Computed values

Calculations on the (130) surface of Ta3GeC [Cmcm] with r²SCAN (remark: on (130), next to Ta) yield a r²SCAN barrier height ΔE‡ for dissociating adsorbed NH₃ of 1.02 eV, an adsorption energy ΔE_ads of NH₃ dissociated into neighboring fragments, calculated with r2SCAN of -1.51 eV and a r²SCAN transition state energy for dissociative chemisorption of NH₃ of -0.138 eV. With r²SCAN, we obtain for the (111) surface of ThPb3 [Pm-3m] (remark: on (111), N next to Th, H to Pb and Th) a r²SCAN barrier height ΔE‡ for dissociating adsorbed NH₃ of 1.28 eV, an activation barrier E_a for dissociative adsorption of NH₃(g) calculated with the r2SCAN functional of 0.20 eV and a r²SCAN transition state energy for dissociative chemisorption of NH₃ of 0.201 eV. With r²SCAN, we obtain for the (010) surface of Ta3SnC [Cmcm] (remark: on (010), next to Ta) a r²SCAN barrier height ΔE‡ for dissociating adsorbed NH₃ of 0.60 eV, an adsorption energy ΔE_ads of NH₃ dissociated into neighboring fragments, calculated with r2SCAN of -2.29 eV and a r²SCAN transition state energy for dissociative chemisorption of NH₃ of -0.488 eV. Calculations on the (101̄4) surface of ordered Hf₀.₅Zr₀.₅C [R3̄m] with r²SCAN (remark: on (10−14), N next to Hf, H to C and Hf) yield a r²SCAN barrier height ΔE‡ for dissociating adsorbed NH₃ of 0.86 eV, an activation barrier E_a for dissociative adsorption of NH₃(g) calculated with the r2SCAN functional of 0.02 eV and a r²SCAN transition state energy for dissociative chemisorption of NH₃ of 0.021 eV. Calculations on the (110) surface of Tb₅Zn₄In [P4/mmm] with r²SCAN (remark: on (110), N next to Tb, H to Tb and Zn) yield a r²SCAN barrier height ΔE‡ for dissociating adsorbed NH₃ of 0.94 eV, a r²SCAN transition state energy for dissociative chemisorption of NH₃ of -0.083 eV and an adsorption energy ΔE_ads of NH₃ dissociated into neighboring fragments, calculated with r2SCAN of -1.80 eV. With r²SCAN, we obtain for the (010) surface of Ho₂PSe [Pmmn] (remark: on (010), N next to Ho, H to Ho and P) a r²SCAN barrier height ΔE‡ for dissociating adsorbed NH₃ of 1.30 eV, an activation barrier E_a for dissociative adsorption of NH₃(g) calculated with the r2SCAN functional of 0.31 eV and a r²SCAN transition state energy for dissociative chemisorption of NH₃ of 0.306 eV. With r²SCAN, we obtain for the (101̄) surface of Sc₆GeS₅ [C2/m] (remark: on (10−1), N next to Sc, H to Ge and Sc) a r²SCAN barrier height ΔE‡ for dissociating adsorbed NH₃ of 1.22 eV, an activation barrier E_a for dissociative adsorption of NH₃(g) calculated with the r2SCAN functional of 0.30 eV, an adsorption energy ΔE_ads of NH₃ dissociated into neighboring fragments, calculated with r2SCAN of -0.16 eV and a r²SCAN transition state energy for dissociative chemisorption of NH₃ of 0.297 eV. With r²SCAN, we obtain for the (213̄1) surface of Ta₆Nb [R3̄] (remark: on (21−31), next to Nb and Ta) a r²SCAN barrier height ΔE‡ for dissociating adsorbed NH₃ of 0.58 eV, an adsorption energy ΔE_ads of NH₃ dissociated into neighboring fragments, calculated with r2SCAN of -2.53 eV and a r²SCAN transition state energy for dissociative chemisorption of NH₃ of -0.412 eV. With r²SCAN, we obtain for the (001) surface of Y5NiS4 [I4/m] (remark: on (001), N next to Ni and Y, H to Ni) a r²SCAN barrier height ΔE‡ for dissociating adsorbed NH₃ of 0.60 eV and a r²SCAN transition state energy for dissociative chemisorption of NH₃ of -0.352 eV. Calculations on the (011̄8) surface of Y₄GeS₃ [R3̄m] with r²SCAN (remark: on (01−18), N next to Y, H to Ge and Y) yield a r²SCAN barrier height ΔE‡ for dissociating adsorbed NH₃ of 1.01 eV, an activation barrier E_a for dissociative adsorption of NH₃(g) calculated with the r2SCAN functional of 0.04 eV, an adsorption energy ΔE_ads of NH₃ dissociated into neighboring fragments, calculated with r2SCAN of -0.43 eV and a r²SCAN transition state energy for dissociative chemisorption of NH₃ of 0.04 eV. With r²SCAN, we obtain for the (010) surface of PrCoC2 [Cc] (remark: on (010), nearest to Co) a r²SCAN barrier height ΔE‡ for dissociating adsorbed NH₃ of 0.42 eV, an adsorption energy ΔE_ads of NH₃ dissociated into neighboring fragments, calculated with r2SCAN of -1.34 eV and a r²SCAN transition state energy for dissociative chemisorption of NH₃ of -0.385 eV. With r²SCAN, we obtain for the (101̄4) surface of HfTaC₂ [R3̄m] (remark: on (10−14), N next to Hf, H to C and Hf) a r²SCAN barrier height ΔE‡ for dissociating adsorbed NH₃ of 0.96 eV, an activation barrier E_a for dissociative adsorption of NH₃(g) calculated with the r2SCAN functional of 0.04 eV and a r²SCAN transition state energy for dissociative chemisorption of NH₃ of 0.039 eV. Calculations on the (110) surface of Zr2MoIn [Fm-3m] with r²SCAN (remark: on (110), N next to Mo and Zr, H to Zr) yield a r²SCAN barrier height ΔE‡ for dissociating adsorbed NH₃ of 0.56 eV and a r²SCAN transition state energy for dissociative chemisorption of NH₃ of -0.629 eV. Calculations on the (010) surface of MgCoGa2 [Cmcm] with r²SCAN (remark: on (010), N next to Mg, H to Co) yield a r²SCAN barrier height ΔE‡ for dissociating adsorbed NH₃ of 1.04 eV and a r²SCAN transition state energy for dissociative chemisorption of NH₃ of -0.02 eV. With r²SCAN, we obtain for the (112̄0) surface of Fe₄CoAl₂ [R3̄m] (remark: on (11−20), nearest to Fe) a r²SCAN barrier height ΔE‡ for dissociating adsorbed NH₃ of 0.96 eV, an activation barrier E_a for dissociative adsorption of NH₃(g) calculated with the r2SCAN functional of 0.15 eV and a r²SCAN transition state energy for dissociative chemisorption of NH₃ of 0.151 eV. Calculations on the (131) surface of GdNiGa₂ [Cmmm] with r²SCAN (remark: on (131), N next to Gd, H to Gd and Ni) yield a r²SCAN barrier height ΔE‡ for dissociating adsorbed NH₃ of 0.99 eV and a r²SCAN transition state energy for dissociative chemisorption of NH₃ of -0.061 eV. With r²SCAN, we obtain for the (010) surface of CrB-type HfNi (remark: on (010), N next to Hf, H to Hf and Ni) a r²SCAN barrier height ΔE‡ for dissociating adsorbed NH₃ of 0.68 eV, an adsorption energy ΔE_ads of NH₃ dissociated into neighboring fragments, calculated with r2SCAN of -2.37 eV and a r²SCAN transition state energy for dissociative chemisorption of NH₃ of -0.425 eV. Calculations on the (100) surface of CuZr2S4 [Fd-3m] with r²SCAN (remark: on the first side of (100), N next to Zr, H to S) yield a r²SCAN barrier height ΔE‡ for dissociating adsorbed NH₃ of 1.42 eV, an activation barrier E_a for dissociative adsorption of NH₃(g) calculated with the r2SCAN functional of 0.30 eV, an adsorption energy ΔE_ads of NH₃ dissociated into neighboring fragments, calculated with r2SCAN of 0.01 eV and a r²SCAN transition state energy for dissociative chemisorption of NH₃ of 0.299 eV. With r²SCAN, we obtain for the (112̄1) surface of Hf₃Cu₄Ge₂ [P6̄2m] (remark: on the Cu side of (11−21), N next to Hf, H to Cu and Hf) a r²SCAN barrier height ΔE‡ for dissociating adsorbed NH₃ of 0.75 eV, an adsorption energy ΔE_ads of NH₃ dissociated into neighboring fragments, calculated with r2SCAN of -2.98 eV and a r²SCAN transition state energy for dissociative chemisorption of NH₃ of -0.735 eV. Calculations on the (111) surface of ScCoC₂ [P4/nmm] with r²SCAN (remark: on (111), nearest to Co and Sc) yield a r²SCAN barrier height ΔE‡ for dissociating adsorbed NH₃ of 0.86 eV and a r²SCAN transition state energy for dissociative chemisorption of NH₃ of -0.166 eV. With r²SCAN, we obtain for the (101̄4) surface of Sr₆Ga₅N [R3̄c] (remark: on (10−14), next to Sr) a r²SCAN barrier height ΔE‡ for dissociating adsorbed NH₃ of 0.55 eV and a r²SCAN transition state energy for dissociative chemisorption of NH₃ of -0.197 eV. With r²SCAN, we obtain for the (010) surface of CrB-type YbSi (remark: on (010), N next to Yb, H to Si and Yb) a r²SCAN barrier height ΔE‡ for dissociating adsorbed NH₃ of 0.80 eV, an activation barrier E_a for dissociative adsorption of NH₃(g) calculated with the r2SCAN functional of 0.01 eV, an adsorption energy ΔE_ads of NH₃ dissociated into neighboring fragments, calculated with r2SCAN of -0.60 eV and a r²SCAN transition state energy for dissociative chemisorption of NH₃ of 0.014 eV. With r²SCAN, we obtain for the (100) surface of ZrP (zirconium monophosphide) [Fm3̄m] (remark: on (100), N next to Zr, H to P and Zr) a r²SCAN barrier height ΔE‡ for dissociating adsorbed NH₃ of 1.75 eV, an activation barrier E_a for dissociative adsorption of NH₃(g) calculated with the r2SCAN functional of 0.87 eV, an adsorption energy ΔE_ads of NH₃ dissociated into neighboring fragments, calculated with r2SCAN of 0.87 eV and a r²SCAN transition state energy for dissociative chemisorption of NH₃ of 0.873 eV. With r²SCAN, we obtain for the (001) surface of TiV₂N [P4/nmm] (remark: on (001), N next to Ti, H to N and Ti) a r²SCAN barrier height ΔE‡ for dissociating adsorbed NH₃ of 0.96 eV, an activation barrier E_a for dissociative adsorption of NH₃(g) calculated with the r2SCAN functional of 0.25 eV and a r²SCAN transition state energy for dissociative chemisorption of NH₃ of 0.25 eV. Calculations on the (210) surface of HfMoSi [Pnma] with r²SCAN (remark: on (210), N next to Hf and Mo, H to Mo) yield a r²SCAN barrier height ΔE‡ for dissociating adsorbed NH₃ of 0.79 eV and a r²SCAN transition state energy for dissociative chemisorption of NH₃ of -0.467 eV. With r²SCAN, we obtain for the (001) surface of SrNiIn4 [Pmma] (remark: on (001), N next to Sr, H to In and Sr) a r²SCAN barrier height ΔE‡ for dissociating adsorbed NH₃ of 1.10 eV, an activation barrier E_a for dissociative adsorption of NH₃(g) calculated with the r2SCAN functional of 0.33 eV and a r²SCAN transition state energy for dissociative chemisorption of NH₃ of 0.332 eV. With r²SCAN, we obtain for the (001) surface of ZrCo₂B₂ [I4/mmm] (remark: on the B side of (001), N next to B, H to B and Co) a r²SCAN barrier height ΔE‡ for dissociating adsorbed NH₃ of 1.01 eV and a r²SCAN transition state energy for dissociative chemisorption of NH₃ of -0.3 eV. With r²SCAN, we obtain for the (100) surface of NbSn [P2₁3] (remark: on (100), next to Nb) a r²SCAN barrier height ΔE‡ for dissociating adsorbed NH₃ of 0.98 eV, an activation barrier E_a for dissociative adsorption of NH₃(g) calculated with the r2SCAN functional of 0.11 eV and a r²SCAN transition state energy for dissociative chemisorption of NH₃ of 0.111 eV. Calculations on the (0001) surface of Nb3VSe6 [P6322] with r²SCAN (remark: on (0001), N next to V, H to Se) yield a r²SCAN barrier height ΔE‡ for dissociating adsorbed NH₃ of 1.38 eV, an adsorption energy ΔE_ads of NH₃ dissociated into neighboring fragments, calculated with r2SCAN of -0.42 eV and a r²SCAN transition state energy for dissociative chemisorption of NH₃ of -0.091 eV. With r²SCAN, we obtain for the (310) surface of Ti4NbN5 [I4/m] (remark: on (310), N next to Ti, H to N and Ti) a r²SCAN barrier height ΔE‡ for dissociating adsorbed NH₃ of 1.07 eV, an activation barrier E_a for dissociative adsorption of NH₃(g) calculated with the r2SCAN functional of 0.14 eV and a r²SCAN transition state energy for dissociative chemisorption of NH₃ of 0.138 eV. With r²SCAN, we obtain for the (111) surface of Y₄Ga₁₂Al [Im3̄m] (remark: on (111), N next to Y, H to Ga and Y) a r²SCAN barrier height ΔE‡ for dissociating adsorbed NH₃ of 1.37 eV, an activation barrier E_a for dissociative adsorption of NH₃(g) calculated with the r2SCAN functional of 0.20 eV and a r²SCAN transition state energy for dissociative chemisorption of NH₃ of 0.201 eV. Calculations on the (110) surface of half-Heusler NbCoSb [F-43m] with r²SCAN (remark: on (110), N next to Nb, H to Co and Nb) yield a r²SCAN barrier height ΔE‡ for dissociating adsorbed NH₃ of 0.85 eV, an adsorption energy ΔE_ads of NH₃ dissociated into neighboring fragments, calculated with r2SCAN of -1.85 eV and a r²SCAN transition state energy for dissociative chemisorption of NH₃ of -0.542 eV.